Relaxed structures from a DFT study of Hf on Si's site at the Frank partial of interstitial type in Si (Fd-3m)

They can include metastable forms and reference structures, such as a clean host or a free molecule. Learned potentials proposed many of the starting structures, and made any amorphous part.

The defect in the dipole's cell (HfSi623, charge +1), relaxed in r2SCAN:
624
Lattice="20.0514 -20.3168 -0.0005 20.2121 20.3168 -0.0013 0 0 15.3992" pbc="T T T"
Si 25.357 -12.4 0.017
Si 25.369 -10.058 0.049
Si 18.646 -9.76 0.017
Si 14.115 -9.164 0.004
Si 20.896 -9.013 0.034
Si 14.13 -6.773 0.04
Si 27.856 2.925 0.046
Si 25.567 6.787 0.035
Si 18.798 9.018 0.034
Si 25.58 9.18 -0.001
Si 21.046 9.767 0.012
Si 14.329 12.403 0.026
Si 27.656 -9.541 0.089
Si 27.661 -7.163 0.085
Si 20.917 -6.661 0.068
Si 29.928 -6.596 0.1
Si 23.2 -5.978 0.082
Si 16.364 -5.901 0.061
Si 23.232 -3.598 0.123
Si 16.374 -3.522 0.108
Si 25.527 -2.902 0.125
Si 11.797 -2.814 0.117
Si 18.65 -2.741 0.111
Si 25.446 -0.441 0.149
Si 20.953 0.378 0.147
Si 21.038 2.749 0.111
Si 23.323 3.525 0.106
Si 16.452 3.602 0.128
Si 23.333 5.909 0.056
Si 16.495 5.978 0.091
Si 9.778 6.557 0.125
Si 18.775 6.666 0.068
Si 12.044 7.136 0.11
Si 12.038 9.517 0.092
Si 14.321 10.057 0.056
Si 29.909 -4.216 0.16
Si 18.688 -0.369 0.166
Si 14.166 2.892 0.158
Si 9.76 4.16 0.173
Si 14.174 0.471 0.27
Si 27.736 0.484 0.301
Si 11.913 -0.297 0.421
Si 8.298 -1.343 1.474
Si 6.011 -1.137 1.602
Si 31.261 1.331 1.576
Si 33.627 -1.111 1.746
Si 5.956 1.125 1.665
Si 33.57 1.151 1.674
Si 3.846 1.956 1.748
Si 37.816 1.979 1.747
Si 22.079 18.346 1.74
Si 19.749 -19.149 1.763
Si 17.561 -15.996 1.847
Si 6.381 -4.768 1.842
Si 8.5 -3.638 1.84
Si 35.761 -1.93 1.783
Si 31.177 3.656 1.845
Si 33.302 4.785 1.843
Si 22.125 16.005 1.838
Si 19.931 19.157 1.763
Si 24.118 -16.06 1.875
Si 19.756 -15.205 1.863
Si 26.442 -13.253 1.943
Si 13.078 -13.205 1.873
Si 19.752 -12.874 1.901
Si 15.262 -12.232 1.892
Si 21.987 -12.15 1.92
Si 15.27 -9.875 1.927
Si 10.808 -9.572 1.893
Si 17.498 -9.022 1.945
Si 10.854 -7.193 1.888
Si 33.311 -4.718 1.914
Si 35.608 -4.241 1.879
Si 6.364 4.738 1.901
Si 28.842 7.219 1.889
Si 22.195 9.028 1.94
Si 28.885 9.597 1.89
Si 24.422 9.888 1.92
Si 17.702 12.152 1.92
Si 24.428 12.245 1.885
Si 19.937 12.881 1.897
Si 26.61 13.223 1.866
Si 19.93 15.212 1.859
Si 28.741 -10.446 2.022
Si 22.004 -9.815 1.957
Si 24.281 -9.199 1.977
Si 30.997 -7.506 2.03
Si 24.292 -6.837 2.006
Si 17.511 -6.661 1.982
Si 26.584 -6.275 2.024
Si 12.976 -6.032 1.969
Si 19.772 -5.891 1.997
Si 12.964 -3.596 2.032
Si 19.793 -3.529 2.032
Si 22.076 -2.802 2.041
Si 15.225 -2.738 2.042
Si 24.495 2.73 2.032
Si 19.885 3.527 2.033
Si 26.769 3.598 2.041
Si 19.918 5.891 1.995
Si 26.725 6.04 1.965
Si 13.109 6.203 2.039
Si 22.18 6.666 1.976
Si 15.389 6.825 2.013
Si 8.696 7.49 2.035
Si 15.408 9.189 1.982
Si 17.684 9.816 1.956
Si 10.959 10.433 2.022
Si 13.244 13.266 1.952
Si 26.624 -3.882 2.055
Si 28.977 -3.15 2.094
Si 22.074 -0.43 2.068
Si 24.321 0.32 2.109
Si 17.568 0.421 2.109
Si 17.596 2.797 2.055
Si 10.792 3.153 2.132
Si 13.072 3.796 2.075
Si 15.302 -0.342 2.168
Hf 27.138 -1.139 2.26
Si 10.876 0.716 2.421
Si 8.825 -0.073 3.336
Si 5.029 -1.927 3.549
Si 30.809 0.277 3.6
Si 7.155 1.593 3.584
Si 34.652 1.943 3.576
Si 20.76 -18.343 3.692
Si 32.399 -1.53 3.68
Si 2.873 -1.159 3.655
Si 36.826 -1.141 3.679
Si 2.845 1.155 3.673
Si 36.806 1.175 3.657
Si 18.913 18.352 3.689
Si 20.831 -16.001 3.783
Si 23.049 -15.263 3.803
Si 16.466 -15.229 3.776
Si 16.43 -12.907 3.814
Si 23.077 -12.95 3.843
Si 18.642 -12.103 3.829
Si 11.959 -10.221 3.82
Si 9.706 -6.54 3.803
Si 5.177 -4.216 3.757
Si 9.725 -4.15 3.788
Si 32.226 -3.85 3.837
Si 7.444 3.88 3.822
Si 30.008 4.219 3.804
Si 34.508 4.236 3.763
Si 30.003 6.591 3.808
Si 32.135 7.736 3.805
Si 25.581 9.181 3.847
Si 27.739 10.253 3.816
Si 21.049 12.108 3.824
Si 27.782 12.617 3.795
Si 23.26 12.919 3.806
Si 16.611 12.957 3.841
Si 23.221 15.241 3.768
Si 16.634 15.272 3.801
Si 18.852 16.009 3.778
Si 25.358 -12.397 3.869
Si 25.371 -10.054 3.903
Si 18.643 -9.764 3.867
Si 27.657 -9.531 3.943
Si 14.119 -9.16 3.855
Si 20.89 -9.022 3.886
Si 14.133 -6.77 3.891
Si 20.907 -6.675 3.92
Si 23.184 -6.002 3.937
Si 16.368 -5.899 3.913
Si 28.026 2.814 3.948
Si 23.327 3.522 3.94
Si 23.336 5.907 3.9
Si 16.496 5.978 3.941
Si 18.775 6.666 3.918
Si 25.569 6.788 3.881
Si 18.798 9.018 3.883
Si 12.038 9.518 3.945
Si 21.046 9.767 3.861
Si 14.321 10.055 3.905
Si 14.33 12.401 3.872
Si 27.663 -7.149 3.968
Si 29.929 -6.579 3.978
Si 29.917 -4.193 4
Si 23.203 -3.635 3.957
Si 16.379 -3.519 3.96
Si 25.477 -2.964 3.991
Si 11.797 -2.814 3.967
Si 18.657 -2.74 3.966
Si 18.712 -0.368 4.024
Si 20.99 0.376 4.012
Si 21.044 2.748 3.957
Si 14.166 2.892 4.009
Si 16.453 3.602 3.978
Si 9.758 4.16 4.023
Si 9.777 6.557 3.976
Si 12.043 7.136 3.961
Si 25.439 -0.507 4.072
Si 28.521 0.32 4.059
Si 14.173 0.471 4.12
Si 11.912 -0.298 4.272
Si 8.295 -1.342 5.323
Si 6.007 -1.137 5.452
Si 33.732 -1.106 5.542
Si 5.953 1.125 5.515
Si 31.597 1.473 5.457
Si 19.745 -19.146 5.613
Si 35.836 -1.95 5.606
Si 33.831 1.159 5.551
Si 3.843 1.956 5.598
Si 37.811 1.981 5.599
Si 22.077 18.349 5.589
Si 19.927 19.158 5.61
Si 24.117 -16.061 5.725
Si 17.562 -15.993 5.697
Si 19.757 -15.203 5.712
Si 13.102 -13.177 5.73
Si 15.28 -12.215 5.746
Si 10.809 -9.571 5.744
Si 10.854 -7.192 5.739
Si 6.38 -4.767 5.691
Si 35.622 -4.251 5.727
Si 8.499 -3.638 5.69
Si 31.233 3.736 5.721
Si 33.344 4.824 5.709
Si 28.842 7.223 5.739
Si 28.885 9.6 5.742
Si 24.428 12.245 5.734
Si 19.936 12.881 5.745
Si 26.61 13.224 5.715
Si 19.93 15.212 5.706
Si 22.124 16.008 5.686
Si 26.442 -13.253 5.794
Si 19.755 -12.871 5.751
Si 21.99 -12.144 5.771
Si 15.28 -9.862 5.779
Si 22.011 -9.809 5.808
Si 24.288 -9.183 5.83
Si 17.506 -9.012 5.797
Si 17.52 -6.652 5.834
Si 12.976 -6.031 5.82
Si 19.782 -5.881 5.849
Si 33.321 -4.722 5.754
Si 26.78 3.592 5.835
Si 6.363 4.738 5.751
Si 19.919 5.89 5.843
Si 26.733 6.036 5.8
Si 22.182 6.663 5.821
Si 22.196 9.026 5.787
Si 15.408 9.189 5.83
Si 17.684 9.817 5.805
Si 24.422 9.888 5.767
Si 17.702 12.153 5.768
Si 13.25 13.264 5.797
Si 28.742 -10.444 5.874
Si 31.002 -7.507 5.887
Si 24.311 -6.819 5.861
Si 26.592 -6.195 5.883
Si 26.647 -3.782 5.913
Si 12.965 -3.596 5.882
Si 19.814 -3.517 5.884
Si 22.106 -2.792 5.897
Si 15.225 -2.738 5.892
Si 22.153 -0.414 5.933
Si 17.599 2.796 5.903
Si 24.507 2.758 5.862
Si 19.889 3.526 5.879
Si 13.071 3.796 5.924
Si 13.108 6.203 5.889
Si 15.388 6.825 5.862
Si 8.696 7.493 5.886
Si 10.96 10.434 5.876
Si 28.93 -3.126 5.957
Si 15.304 -0.343 6.016
Si 17.571 0.42 5.956
Si 24.429 0.364 6.004
Si 10.791 3.153 5.982
Si 28.916 -0.674 6.23
Si 10.873 0.715 6.271
Si 8.822 -0.073 7.186
Si 30.926 0.118 7.224
Si 5.026 -1.926 7.399
Si 7.151 1.593 7.435
Si 20.756 -18.343 7.546
Si 32.568 -1.565 7.482
Si 2.869 -1.159 7.506
Si 36.839 -1.145 7.533
Si 2.842 1.155 7.524
Si 36.872 1.169 7.55
Si 34.742 1.958 7.492
Si 18.924 18.349 7.544
Si 20.831 -16 7.634
Si 16.485 -15.218 7.633
Si 5.176 -4.215 7.606
Si 9.724 -4.15 7.638
Si 34.533 4.247 7.626
Si 27.781 12.619 7.645
Si 23.219 15.243 7.616
Si 18.859 16.007 7.63
Si 23.049 -15.263 7.653
Si 16.442 -12.897 7.668
Si 23.079 -12.948 7.693
Si 25.36 -12.393 7.719
Si 18.652 -12.093 7.682
Si 11.956 -10.225 7.672
Si 18.653 -9.754 7.718
Si 14.118 -9.161 7.706
Si 20.901 -9.007 7.736
Si 14.133 -6.77 7.742
Si 9.705 -6.539 7.653
Si 32.253 -3.856 7.678
Si 7.443 3.88 7.672
Si 29.978 4.194 7.652
Si 23.337 5.908 7.747
Si 29.987 6.578 7.66
Si 25.572 6.782 7.721
Si 32.127 7.73 7.654
Si 18.797 9.018 7.731
Si 25.581 9.178 7.693
Si 21.045 9.768 7.708
Si 27.738 10.255 7.666
Si 21.048 12.109 7.672
Si 14.333 12.401 7.72
Si 23.258 12.922 7.653
Si 16.614 12.955 7.693
Si 16.641 15.269 7.654
Si 25.375 -10.049 7.752
Si 27.66 -9.519 7.792
Si 27.66 -7.135 7.804
Si 20.925 -6.656 7.77
Si 29.925 -6.552 7.818
Si 23.204 -5.97 7.787
Si 16.368 -5.898 7.763
Si 23.252 -3.594 7.819
Si 16.381 -3.519 7.809
Si 25.539 -2.884 7.842
Si 11.796 -2.814 7.817
Si 18.661 -2.739 7.813
Si 21.049 2.748 7.803
Si 27.916 2.835 7.795
Si 23.332 3.525 7.786
Si 16.452 3.602 7.825
Si 16.495 5.978 7.789
Si 9.777 6.557 7.825
Si 18.774 6.667 7.764
Si 12.043 7.136 7.812
Si 12.039 9.518 7.797
Si 14.322 10.055 7.754
Si 29.938 -4.153 7.854
Si 25.565 -0.464 7.944
Si 18.719 -0.367 7.867
Si 21 0.375 7.854
Si 14.166 2.89 7.856
Si 9.758 4.16 7.872
Si 14.172 0.47 7.967
Si 11.911 -0.298 8.119
Si 27.829 0.313 8.067
Si 8.291 -1.342 9.173
Si 31.416 1.366 9.214
Si 6.002 -1.137 9.303
Si 33.755 -1.106 9.412
Si 5.949 1.125 9.366
Si 33.699 1.157 9.355
Si 22.08 18.346 9.444
Si 19.772 -19.15 9.484
Si 6.378 -4.766 9.541
Si 8.498 -3.637 9.539
Si 35.857 -1.948 9.469
Si 3.838 1.955 9.452
Si 37.847 1.982 9.483
Si 31.202 3.665 9.549
Si 22.127 16.005 9.539
Si 19.931 19.156 9.469
Si 24.117 -16.061 9.575
Si 17.572 -15.992 9.553
Si 19.764 -15.2 9.566
Si 26.442 -13.252 9.642
Si 13.087 -13.198 9.576
Si 19.759 -12.869 9.603
Si 15.27 -12.226 9.594
Si 21.993 -12.142 9.621
Si 15.275 -9.87 9.628
Si 10.808 -9.569 9.594
Si 17.503 -9.016 9.646
Si 10.854 -7.191 9.588
Si 33.327 -4.728 9.603
Si 35.625 -4.249 9.578
Si 6.362 4.738 9.6
Si 33.319 4.794 9.553
Si 28.838 7.227 9.59
Si 22.193 9.03 9.635
Si 28.884 9.603 9.592
Si 24.418 9.894 9.61
Si 17.704 12.151 9.62
Si 24.425 12.25 9.58
Si 19.939 12.879 9.597
Si 26.608 13.227 9.564
Si 13.253 13.261 9.645
Si 19.932 15.211 9.56
Si 28.742 -10.442 9.719
Si 22.012 -9.807 9.657
Si 24.288 -9.182 9.678
Si 31 -7.49 9.729
Si 24.311 -6.818 9.708
Si 17.519 -6.655 9.683
Si 26.591 -6.2 9.73
Si 12.976 -6.031 9.669
Si 19.781 -5.881 9.697
Si 12.965 -3.595 9.731
Si 19.813 -3.518 9.733
Si 22.102 -2.788 9.744
Si 15.226 -2.737 9.741
Si 17.597 2.797 9.75
Si 24.479 2.751 9.724
Si 19.885 3.528 9.723
Si 26.74 3.614 9.707
Si 19.916 5.892 9.69
Si 26.721 6.053 9.656
Si 13.11 6.2 9.738
Si 22.178 6.667 9.667
Si 15.389 6.824 9.712
Si 8.696 7.494 9.734
Si 15.41 9.189 9.68
Si 17.686 9.815 9.655
Si 10.958 10.444 9.722
Si 26.633 -3.792 9.76
Si 28.91 -3.141 9.815
Si 22.133 -0.411 9.788
Si 17.569 0.421 9.798
Si 24.401 0.354 9.827
Si 10.792 3.152 9.83
Si 13.072 3.795 9.773
Si 15.303 -0.343 9.861
Si 28.83 -0.699 10.086
Si 10.874 0.715 10.118
Si 8.824 -0.073 11.034
Si 30.86 0.089 11.067
Si 5.025 -1.927 11.253
Si 32.532 -1.577 11.318
Si 7.155 1.593 11.282
Si 34.65 1.94 11.308
Si 20.765 -18.344 11.415
Si 2.868 -1.161 11.363
Si 36.836 -1.144 11.4
Si 2.849 1.153 11.386
Si 36.806 1.171 11.381
Si 18.922 18.351 11.404
Si 20.834 -16.001 11.487
Si 23.051 -15.262 11.504
Si 16.472 -15.227 11.48
Si 16.433 -12.905 11.516
Si 23.08 -12.948 11.543
Si 18.645 -12.098 11.53
Si 11.955 -10.228 11.52
Si 9.704 -6.538 11.502
Si 5.177 -4.216 11.458
Si 9.724 -4.148 11.487
Si 32.249 -3.869 11.527
Si 7.444 3.879 11.52
Si 29.972 4.176 11.489
Si 34.515 4.234 11.471
Si 29.989 6.567 11.502
Si 32.125 7.725 11.501
Si 25.573 9.196 11.538
Si 27.735 10.26 11.513
Si 21.049 12.108 11.525
Si 27.78 12.622 11.494
Si 23.261 12.918 11.506
Si 16.614 12.955 11.543
Si 23.221 15.24 11.47
Si 16.637 15.27 11.507
Si 18.856 16.008 11.482
Si 25.36 -12.393 11.568
Si 25.374 -10.05 11.6
Si 18.649 -9.758 11.567
Si 27.66 -9.523 11.64
Si 14.116 -9.163 11.555
Si 20.897 -9.01 11.584
Si 27.658 -7.141 11.649
Si 14.132 -6.772 11.591
Si 20.921 -6.66 11.618
Si 23.2 -5.973 11.634
Si 16.367 -5.9 11.611
Si 27.899 2.837 11.645
Si 23.307 3.537 11.633
Si 23.325 5.918 11.597
Si 16.496 5.979 11.639
Si 18.776 6.666 11.616
Si 25.552 6.81 11.564
Si 18.798 9.018 11.583
Si 12.04 9.515 11.638
Si 21.047 9.766 11.561
Si 14.323 10.053 11.603
Si 14.334 12.399 11.57
Si 29.921 -6.553 11.668
Si 29.933 -4.149 11.714
Si 23.243 -3.597 11.666
Si 16.38 -3.52 11.659
Si 25.527 -2.889 11.688
Si 11.796 -2.814 11.665
Si 18.658 -2.739 11.662
Si 18.7 -0.367 11.715
Si 20.971 0.379 11.695
Si 21.031 2.752 11.653
Si 14.167 2.891 11.707
Si 16.454 3.603 11.675
Si 9.759 4.159 11.721
Si 9.777 6.556 11.673
Si 12.044 7.134 11.658
Si 25.529 -0.467 11.775
Si 14.172 0.471 11.814
Si 27.786 0.306 11.934
Si 11.912 -0.298 11.967
Si 8.298 -1.342 13.022
Si 31.36 1.349 13.079
Si 6.01 -1.137 13.152
Si 5.962 1.125 13.217
Si 33.65 1.149 13.205
Si 19.731 -19.149 13.329
Si 35.816 -1.944 13.321
Si 33.702 -1.114 13.267
Si 3.854 1.956 13.303
Si 37.791 1.976 13.324
Si 22.071 18.348 13.3
Si 19.92 19.156 13.33
Si 24.119 -16.06 13.425
Si 17.561 -15.998 13.401
Si 19.756 -15.205 13.414
Si 13.082 -13.204 13.424
Si 15.265 -12.23 13.443
Si 10.807 -9.57 13.441
Si 10.853 -7.192 13.437
Si 6.381 -4.767 13.392
Si 35.616 -4.249 13.429
Si 8.5 -3.638 13.39
Si 31.19 3.657 13.393
Si 6.364 4.737 13.45
Si 33.31 4.787 13.4
Si 28.838 7.227 13.43
Si 28.884 9.603 13.436
Si 24.428 12.245 13.435
Si 19.937 12.88 13.448
Si 26.609 13.224 13.416
Si 19.929 15.212 13.411
Si 22.124 16.006 13.39
Si 26.443 -13.254 13.491
Si 19.753 -12.874 13.452
Si 21.987 -12.147 13.47
Si 15.272 -9.873 13.477
Si 22.008 -9.812 13.506
Si 24.283 -9.189 13.526
Si 17.5 -9.019 13.495
Si 17.515 -6.658 13.532
Si 12.975 -6.032 13.518
Si 19.777 -5.884 13.546
Si 33.318 -4.732 13.459
Si 26.706 3.668 13.523
Si 19.917 5.892 13.544
Si 26.705 6.086 13.487
Si 22.18 6.665 13.526
Si 22.195 9.028 13.49
Si 15.409 9.19 13.531
Si 17.685 9.817 13.506
Si 24.421 9.888 13.469
Si 17.701 12.153 13.472
Si 13.251 13.256 13.495
Si 28.742 -10.449 13.566
Si 31.003 -7.514 13.566
Si 24.304 -6.826 13.554
Si 26.584 -6.215 13.575
Si 26.628 -3.81 13.597
Si 12.963 -3.596 13.58
Si 19.808 -3.521 13.584
Si 22.097 -2.789 13.591
Si 15.223 -2.738 13.589
Si 22.089 -0.413 13.628
Si 17.558 0.421 13.648
Si 24.336 0.372 13.62
Si 17.595 2.797 13.603
Si 24.46 2.772 13.567
Si 19.885 3.529 13.581
Si 13.072 3.796 13.623
Si 13.11 6.203 13.587
Si 15.389 6.825 13.563
Si 8.697 7.489 13.583
Si 10.96 10.428 13.564
Si 28.895 -3.153 13.68
Si 15.296 -0.343 13.712
Si 10.793 3.153 13.681
Si 28.771 -0.7 13.95
Si 10.878 0.715 13.969
Si 8.829 -0.075 14.885
Si 30.788 0.082 14.944
Si 5.032 -1.927 15.099
Si 7.161 1.593 15.135
Si 20.763 -18.344 15.244
Si 32.475 -1.582 15.181
Si 2.877 -1.16 15.207
Si 2.848 1.154 15.224
Si 36.764 1.169 15.237
Si 34.596 1.926 15.173
Si 20.831 -16.002 15.334
Si 16.465 -15.232 15.327
Si 5.178 -4.217 15.308
Si 9.725 -4.15 15.337
Si 36.794 -1.146 15.258
Si 29.97 4.191 15.332
Si 34.507 4.227 15.318
Si 29.987 6.576 15.348
Si 32.123 7.728 15.349
Si 27.782 12.617 15.344
Si 23.221 15.24 15.319
Si 18.851 16.01 15.332
Si 18.891 18.354 15.258
Si 23.049 -15.265 15.353
Si 23.076 -12.952 15.391
Si 16.428 -12.909 15.364
Si 18.642 -12.101 15.379
Si 11.954 -10.226 15.368
Si 9.705 -6.54 15.352
Si 32.223 -3.88 15.38
Si 7.445 3.88 15.371
Si 27.739 10.253 15.364
Si 21.049 12.108 15.375
Si 23.261 12.919 15.356
Si 16.61 12.959 15.395
Si 16.632 15.274 15.358
